* MgGaAlO$_{4}$ (#91): r²SCAN clamped-ion permittivity ε$_{∞}$ computed with the r2SCAN functional 3.24